{"compound": "Y2TiCu6", "space_group": "P6/mmm, #191", "method": "r²SCAN", "remark": "doubtful", "electronic DOS in a window of about ±0.2 eV centered on the Fermi energy [states/eV per atom]": 0.853}
{"compound": "Au2AsPS8", "space_group": "P-4, #81", "method": "vdW-DF-cx", "computed lowest direct band-gap energy E_dir [eV]": 0.680}
{"compound": "Pb3Hf2S7", "space_group": "I4/mmm, #139", "method": "PET-OMat-S (machine-learned potential)", "remark": "without LO-TO splitting", "highest optical phonon frequency at Γ [cm-1]": 375}
{"compound": "Sr4AuCu3", "space_group": "Pmm2, #25", "method": "GGA-PBEsol", "average volume per atom [Å³/atom]": 27.4}
{"compound": "KHI2", "space_group": "R-3m, #166", "method": "HISS", "remark": "without LO-TO splitting", "highest optical phonon frequency at Γ [cm-1]": 597}
{"compound": "indium(III) telluride", "space_group": "I4_1md, #109", "method": "r²SCAN", "photon energy at which the absorption coefficient reaches 10 μm⁻¹ [eV]": 2.466, "reflectivity at 589 nm [%]": 26.90, "real refractive index (589 nm)": 3.140, "imaginary part of the refractive index at 589 nm": 0.202, "real refractive index (193 nm)": 1.421, "imaginary part of the refractive index at 193 nm": 1.950}
{"compound": "Li2MgCdSb2", "space_group": "P-4m2", "system": "on the lattice of Li2MgCdBi2", "method": "PBEsol+D3(BJ)", "CBM effective mass [m0]": 0.09}
{"compound": "Ru7Pt", "space_group": "P4/mmm", "method": "OFR2", "remark": "doubtful", "real refractive index (589 nm)": 3.526}
{"compound": "FeIrMnGa", "space_group": "F-43m, #216", "method": "SevenNet-0 (machine-learned potential)", "formation energy per atom [eV atom⁻¹]": -0.23}
{"compound": "FePt6Pd", "space_group": "Pmm2, #25", "method": "GGA-PBEsol", "theoretical density [g/cm^3]": 18.81, "average nearest-neighbour interatomic distance [Å]": 2.687, "a-axis length [Å]": 2.728, "lattice constant b [Å]": 9.159, "c lattice constant [Å]": 4.710, "Pt-site bond length averaged over the 12 nearest neighbours [Å]": 2.764}
{"compound": "Mg4IrPtAl2", "space_group": "P-6m2, #187", "system": "under 2 GPa pressure", "method": "r²SCAN", "electronic DOS in a window of about ±0.2 eV centered on the Fermi energy [states/eV per atom]": 0.422}
{"compound": "La2Pd2O7", "space_group": "Fd-3m", "method": "HSE", "formation energy per atom [eV atom⁻¹]": -1.84}
{"compound": "CuSn2O3", "space_group": "P4mm, #99", "system": "ε = +1.5% along [110], all other strain components zero", "method": "OFR2", "electronic DOS in a window of about ±0.4 eV centered on the Fermi energy [states/eV per atom]": 0.278}
{"compound": "CsKZn2Bi2", "space_group": "P-3m1, #164", "method": "GGA-PBEsol", "theoretical density [g/cm^3]": 5.638, "average nearest-neighbour interatomic distance [Å]": 3.086, "a-axis length [Å]": 4.671, "c lattice constant [Å]": 11.23, "Bi-site bond length averaged over the 3 nearest neighbours [Å]": 2.699}
{"compound": "NbIr3Ga2", "space_group": "P4/mmm", "system": "at 5 GPa", "method": "r2SCAN-L", "average volume per atom [Å³/atom]": 14.4}
{"compound": "TaW4CrN6", "space_group": "P-6m2, #187", "method": "MACE-MPA-0 (machine-learned potential)", "K0 [GPa]": 371}
{"compound": "FeAuSb4", "space_group": "P2/m", "system": "-3% biaxial strain in the (001) plane", "method": "r²SCAN", "a-axis length [Å]": 5.217, "lattice constant b [Å]": 3.798, "c lattice constant [Å]": 6.632, "theoretical density [g/cm^3]": 9.350, "average nearest-neighbour interatomic distance [Å]": 2.515, "minimum first-shell coordination distance d_min of Fe [Å]": 2.449}
{"compound": "ScPd2Ga4", "space_group": "R-3m", "system": "+2% uniaxial strain along [11-20], other dimensions held", "method": "r²SCAN", "electronic DOS in a window of about ±0.2 eV centered on the Fermi energy [states/eV per atom]": 0.324, "strain energy Es [meV/atom]": 3.635, "longitudinal stress in uniaxial tension (+) or compression (−) [GPa]": 3.373}
{"compound": "Na6ZnSn2", "space_group": "C2/m, #12", "method": "GGA-PBEsol", "formation energy per atom [eV atom⁻¹]": -0.16}
{"compound": "Pb5GeO8", "space_group": "P-1, #2", "system": "lattice parameters set to SnPb5O8 values", "method": "HSE", "photon energy at which the absorption coefficient reaches 10 μm⁻¹ [eV]": 3.524, "reflectivity at 589 nm [%]": 16.54, "real refractive index (589 nm)": 2.371, "imaginary part of the refractive index at 589 nm": 0.000, "real refractive index (193 nm)": 2.002, "imaginary part of the refractive index at 193 nm": 1.449}
{"compound": "Mg2HgSSe2", "space_group": "Cmc2_1, #36", "system": "lattice parameters set to Cd2HgSSe2 values", "method": "HSE", "CBM effective mass [m0]": 0.20}
{"compound": "calcium nitride fluoride", "space_group": "Fd-3m, #227", "method": "r²SCAN", "remark": "doubtful", "hole effective mass (harmonic mean over directions) [m0]": 2.972}
{"compound": "NbW2Al6", "space_group": "C222", "system": "at 6 GPa", "method": "r2SCAN+rVV10", "electronic DOS in a window of about ±0.2 eV centered on the Fermi energy [states/eV per atom]": 0.701}
{"compound": "HfPtS3Te", "space_group": "P3m1", "system": "+4.5% uniaxial strain along [0001], other dimensions held", "method": "MN15-L", "computed lowest direct band-gap energy E_dir [eV]": 1.244}